{"formula": "low-density a-InGaZnO₄ model with ρ = 5.53 g·cm⁻³", "case": "In atom (bonded to 5 O; 3.71 Å from the defect) at an O vacancy holding two H (charge +2; as one H on metal and a hydroxyl; the missing O was bonded to 4 In; nearest metals In at 2.3 Å, In at 2.3 Å, In at 2.3 Å, In at 2.6 Å and Ga at 3.6 Å)", "xc": "HSE06 on r2SCAN geometries", "remark": "such values missed their lab check, which had only other elements; a learned potential made the glass", "¹¹⁵In NMR quadrupolar coupling parameter C_Q [MHz]": 238}